First-principles data

Crystal & Theory & Closest tantalum–molybdenum contact distance [Å] \\
\hline
single Ta-for-Mo substitution 1.7 Å deep in the Si-terminated (10$\bar{1}$1) slab of hexagonal MoSi$_{2}$ & rev-vdW-DF2 & 3.21 \\